rev-vdW-DF2 run on the reaction cyclo[C(CF3)CHC(CF3)OSiO]* → SiOC(CF3)(CHC(CF3)(O))* on Ir(111) (remark: this method missed its lab check) finished: activation barrier from the adsorbed reactant = 0.49 eV
r2SCAN+rVV10//rev-vdW-DF2 run on CCHCHCCHC(a) → CCHCHC(a) + CHC(a) on Rh(111) precovered with 4.0 × 10¹⁴ CO/cm², 1.01 nm² surface supercell (remark: the same calculation in rev-vdW-DF2 missed its lab check on clean surfaces' barriers; the slab's lower magnetic state isn't used) finished: activation barrier from the adsorbed reactant = 1.45 eV, reverse activation barrier from the separately adsorbed products = 1.23 eV, energy of the transition state less that on the clean surface, both relative to the gas = 0.08 eV
RPBE//rev-vdW-DF2 run on surface reaction MoO2Br2_ads → MoOBr2_ads + O_ads on Mo(110) with 3.6 × 10¹⁴ cm⁻² of preadsorbed C2H5, 1.12 nm² surface supercell (remark: the layer rearranges into a higher form than its reference, and a lower one may exist) finished: activation barrier from the adsorbed reactant = 0.01 eV
r2SCAN+rVV10//rev-vdW-DF2 run on reaction Ru(Me-amd)2(CO)2* → Ru(Me-amd)(CO)2* + Me-amd* on Ru(10-15) precovered with 5.9 CH3 per nm², 1.69 nm² cell, Me-amd: N,N'-dimethylacetamidinate (remark: the same calculation in rev-vdW-DF2 missed its lab check on clean surfaces' barriers; the layer rearranges into a higher form than its reference, and a lower one may exist; the search may have missed a lower arrangement of the layer) finished: activation barrier from the adsorbed reactant = 0.10 eV, energy of the transition state relative to the gas-phase reactant = -2.56 eV, energy of the transition state less that on the clean surface, both relative to the gas = 3.76 eV